DFT results

r²SCAN predicts that the barium manganese silver arsenide BaMnAgAs2 [I-4m2, No. 119] has a magnetisation of 0.39 T and a spin polarisation at Fermi level of 99 %.